PET-MAD-S 1.6 (machine-learned potential) predicts that Hf2WSe3Te3 (P3m1) (remark: doubtful: it includes the strain energy of another functional's geometry) has an energy of formation of -0.89 eV/atom.